First-principles data

Compound	System	Theory	Diffusion barrier [eV]
Ir (iridium)	Ir-vacancy-assisted migration of Ir-site Si, path: the lowest for long-range travel	GGA-PBEsol	1.85